formula & space group & functional & bulk modulus [GPa] \\
\hline
monoclinic Li$_{2}$Ga$_{2}$S$_{3}$Se & No. 5 & PET-OMAD-S (machine-learned potential) & 43 \\